Computed values

- a single Cu adatom on Ta(110) with Bi in a quarter of its top layer: transition-state theory on r2SCAN+rVV10 (remark: not checked against measurements; the search for paths was incomplete; a lower route may have been missed; the adatom is metastable, as it's lower once it enters or rearranges the surface; a saddle lies slightly off the traced path; probably depends on the cell's size; the added element's arrangement is assumed) hop frequency per pathway in the easiest direction at 25 °C 0.14 s⁻¹, hop frequency per pathway in the easiest direction at 100 °C 68 s⁻¹, hop frequency per pathway in the easiest direction at 250 °C 79000 s⁻¹, hop frequency per pathway in the easiest direction at 400 °C 4e+06 s⁻¹
- lone Sb ad-atom on Al(110): transition-state theory on RPBE with r2SCAN+rVV10's prefactor (remark: the same calculation in r2SCAN+rVV10 missed its lab check on barriers) hop frequency per pathway in the easiest direction at 25 °C 22 s⁻¹, hop frequency per pathway in the easiest direction at 100 °C 3100 s⁻¹, hop frequency per pathway in the easiest direction at 250 °C 840000 s⁻¹, hop frequency per pathway in the easiest direction at 400 °C 1.9e+07 s⁻¹
- isolated Ti(ads) on biaxially strained Cu(110) (ε = −3%, compressive): transition-state theory on PBEsol with r2SCAN+rVV10's prefactor (remark: not checked against measurements; the adatom is metastable, as it's lower once it enters or rearranges the surface) hop frequency per pathway in the easiest direction at 25 °C 1.2e+11 s⁻¹
- Rh adatom on N-covered Rh(111) (θ = 0.25 ML): transition-state theory on PBEsol (remark: not checked against measurements; the search for paths was incomplete; the added element's arrangement is assumed; the prefactor is assumed, and may be tenfold off) hop frequency per pathway in the easiest direction at 25 °C 0.15 s⁻¹, hop frequency per pathway in the easiest direction at 100 °C 100 s⁻¹, hop frequency per pathway in the easiest direction at 250 °C 190000 s⁻¹, hop frequency per pathway in the easiest direction at 400 °C 1.3e+07 s⁻¹
- lone Cl ad-atom on W(211): transition-state theory on PBEsol (remark: the same calculation in r2SCAN+rVV10 missed its lab check on barriers) hop frequency per pathway in the easiest direction at 25 °C 21000 s⁻¹, hop frequency per pathway in the easiest direction at 100 °C 1e+06 s⁻¹, hop frequency per pathway in the easiest direction at 250 °C 8.5e+07 s⁻¹, hop frequency per pathway in the easiest direction at 400 °C 9.9e+08 s⁻¹